## F11 H1 Hf3 (Iba2, #45)
r²SCAN results
D_calc: 6.71 g/cm^3
cohesive energy (E_coh): 5.77 eV per atom

## As2 Bi1 Cs1 Sn1 (P3m1, #156)
r2SCAN+rVV10 results
D_calc: 6.26 g/cm^3
energy relative to competing phases: 40 meV/atom
cohesive energy (E_coh): 2.90 eV per atom

## GaSeBr (P21/c)
rev-vdW-DF2 results
D_calc: 4.52 g/cm^3
energy relative to competing phases: -31 meV/atom
experiment: GaSeBr (phase not stated): density = 3.96 g/cm³

## Mg3Sb2 (P-3m1)
r2SCAN+rVV10 results
D_calc: 4.05 g/cm^3
energy relative to competing phases: 7 meV/atom
cohesive energy (E_coh): 2.69 eV per atom
experiment: density = 4.088 g/cm³ (α)

## Cd1 Ga2 I8 (P-3, #147)
rev-vdW-DF2 results
D_calc: 4.46 g/cm^3
energy relative to competing phases: 54 meV/atom

## O4 Pb1 W1 (P2/c, #13)
r2SCAN+rVV10 results
D_calc: 8.49 g/cm^3
energy relative to competing phases: 32 meV/atom
cohesive energy (E_coh): 5.89 eV per atom
experiment: O4 Pb1 W1 (stolzite, tetragonal, I41/a): density = 8.411 g/cm³ (X-ray)

## Cs2 Pt1 Sb2 (Cmcm, #63)
r2SCAN+rVV10 results
D_calc: 6.10 g/cm^3
energy relative to competing phases: -21 meV/atom
cohesive energy (E_coh): 3.26 eV per atom

## antifluorite Li2Te
r2SCAN+rVV10 results
D_calc: 3.45 g/cm^3
energy relative to competing phases: -243 meV/atom
cohesive energy (E_coh): 3.09 eV per atom
experiment: density = 3.39 g/cm³ (fluorite, X-ray), cohesive energy = 2.97 eV per atom (heats of formation)

## BaSrSi4 (P-3m1), no spin
r²SCAN results
D_calc: 3.81 g/cm^3
cohesive energy (E_coh): 4.17 eV per atom
D(EF): 0.212 per eV per atom

## Bi1 Li1 Se2 (I4_1/amd, #141)
r2SCAN+rVV10 results
D_calc: 6.45 g/cm^3
cohesive energy (E_coh): 3.19 eV per atom

## Ag2 Rb1 S4 V1 (Ama2, #40)
r2SCAN+rVV10 results
D_calc: 3.93 g/cm^3
energy relative to competing phases: 10 meV/atom
cohesive energy (E_coh): 3.84 eV per atom

## F3 Li1 Zn1 (R3c, #161)
r²SCAN results
D_calc: 4.21 g/cm^3
energy relative to competing phases: 6 meV/atom
cohesive energy (E_coh): 3.95 eV per atom